First-principles data

According to r2SCAN+rVV10, a bilayer of MoSSe (S-Mo-Se from the bottom) on MoSSe (Se-Mo-S from the bottom) in AbA AcA stacking (sites lettered from the bottom, anions in capitals) (remark: not checked against measurements) has an energy relative to AbA BaB stacking of 70.82 meV per unit cell and an interlayer spacing between the facing atomic planes of 3.668 Å.
At the r2SCAN+rVV10 level, the WSe2/H-MoSTe heterobilayer (AbA CbC stacking, Janus layer Te–Mo–S, all listed bottom to top) (stacking listed bottom to top, anions in uppercase, layers strained to a common in-plane lattice constant) (remark: not checked against measurements) shows an energy relative to AbA BaB stacking of 31.88 meV per unit cell, an interlayer spacing between the facing atomic planes of 3.632 Å, an electrostatic potential step (vacuum above minus below) of -1433.4 mV, an interlayer shear mode of rigid layers of 8.3 cm-1, an interlayer breathing mode of rigid layers of 24.1 cm-1 and an electron transfer from the lower layer to the upper of -3.35 ×10¹² cm⁻².
At the rev-vdW-DF2 level, WSSe on MoSe2 (bilayer, AbA CbC, S-W-Se bottom to top) (stacking listed bottom to top, anions in uppercase, layers strained to a common in-plane lattice constant) (remark: not checked against measurements; sensitive to the choice of valence shells) shows an energy relative to AbA BaB stacking of 17.74 meV per unit cell and an interlayer spacing between the facing atomic planes of 3.156 Å.
At the r2SCAN+rVV10 level, a bilayer of WSSe (S-W-Se from the bottom) on WSSe (Se-W-S from the bottom) with its upper layer shifted 7/12 of the cell's long diagonal from AbA AcA stacking (sites lettered from the bottom, anions in capitals, AbA BaB is at 1/3) (remark: not checked against measurements) shows an energy relative to AbA BaB stacking of 17.97 meV per unit cell and an interlayer spacing between the facing atomic planes of 3.195 Å.